We ran r2SCAN+rVV10 on Cs5TlCl6 (C2/m, monoclinic) and found that its rms atomic displacement of cesium per Cartesian direction at 298 K is 0.194 Å, its rms atomic displacement of thallium per Cartesian direction at 298 K is 0.196 Å and its rms atomic displacement of chlorine per Cartesian direction at 298 K is 0.206 Å. We ran r2SCAN+U on Bi2FeInO6 (R3, rhombohedral) and found that its rms atomic displacement of bismuth per Cartesian direction at 298 K is 0.087 Å, its rms atomic displacement of iron per Cartesian direction at 298 K is 0.077 Å, its rms atomic displacement of indium per Cartesian direction at 298 K is 0.076 Å and its rms atomic displacement of oxygen per Cartesian direction at 298 K is 0.094 Å. When RbCaAs (P4/nmm) is calculated with r2SCAN+rVV10, the rms atomic displacement of rubidium per Cartesian direction at 298 K is 0.185 Å, the rms atomic displacement of calcium per Cartesian direction at 298 K is 0.117 Å and the rms atomic displacement of arsenic per Cartesian direction at 298 K is 0.118 Å. We ran r2SCAN+rVV10 on orthorhombic CaCl2 (Pnnm, orthorhombic) and found that its rms atomic displacement of calcium per Cartesian direction at 298 K is 0.129 Å and its rms atomic displacement of chlorine per Cartesian direction at 298 K is 0.155 Å. When AgFe(CO3)2 (R-3, rhombohedral) is calculated with r2SCAN+U, the rms atomic displacement of silver per Cartesian direction at 298 K is 0.109 Å, the rms atomic displacement of iron per Cartesian direction at 298 K is 0.081 Å, the rms atomic displacement of carbon per Cartesian direction at 298 K is 0.083 Å and the rms atomic displacement of oxygen per Cartesian direction at 298 K is 0.099 Å. We ran r2SCAN+rVV10 on In(TeO3)Cl (P21/c, monoclinic) and found that its rms atomic displacement of indium per Cartesian direction at 298 K is 0.089 Å, its rms atomic displacement of tellurium per Cartesian direction at 298 K is 0.082 Å, its rms atomic displacement of chlorine per Cartesian direction at 298 K is 0.118 Å and its rms atomic displacement of oxygen per Cartesian direction at 298 K is 0.102 Å. We ran r2SCAN+rVV10 on Bi3Se4Br (C2/m, monoclinic) and found that its rms atomic displacement of bismuth per Cartesian direction at 298 K is 0.131 Å, its rms atomic displacement of selenium per Cartesian direction at 298 K is 0.119 Å and its rms atomic displacement of bromine per Cartesian direction at 298 K is 0.144 Å. We ran DFT (r2SCAN) on Cs2NaCo(CN)6 (P21/c, monoclinic) and found that its rms atomic displacement of cesium per Cartesian direction at 298 K is 0.197 Å, its rms atomic displacement of sodium per Cartesian direction at 298 K is 0.142 Å, its rms atomic displacement of cobalt per Cartesian direction at 298 K is 0.125 Å, its rms atomic displacement of carbon per Cartesian direction at 298 K is 0.150 Å and its rms atomic displacement of nitrogen per Cartesian direction at 298 K is 0.198 Å.